DFT results

Calculations on an In atom (with a share of the trapped electrons; neighbours O at 2.08, 2.19, 2.27 and 2.47 Å; nearest metal In at 2.82 Å; 1.87 Å from the defect) at an O vacancy (charge 0; the missing O was bonded to 3 In and 1 Ga; nearest metals In at 1.9 Å, In at 2.0 Å, In at 2.5 Å, Ga at 2.5 Å and Ga at 2.9 Å) in amorphous InGaZnO4 with HSE06 on r2SCAN geometries (remark: such values missed their lab check, which had only other elements; a learned potential made the glass) yield a C_Q(¹¹⁵In) of -330 MHz and an electric-field-gradient (EFG) asymmetry η of 0.51.